With HSE06 hybrid DFT, we obtain for the C-Si pair (CO–SiHf) in ferroelectric orthorhombic hafnium dioxide (charge +1, spin 1/2, on the O site with 4 Hf at a mean 2.18 Å, about C1 symmetry, nucleus: Hf with 7 O at 2.03 to 2.27 Å, 3.47 Å from the atom with the most spin) (remark: the electron may be partly the host's own; the isotropic part lacks core polarization) a ¹⁷⁷Hf HFC principal value Aii (lowest in magnitude) of 13.4 MHz, a ¹⁷⁷Hf HFC principal value Aii (second largest in magnitude) of 13.7 MHz and a largest-magnitude principal value of the ¹⁷⁷Hf hyperfine tensor of 17.0 MHz.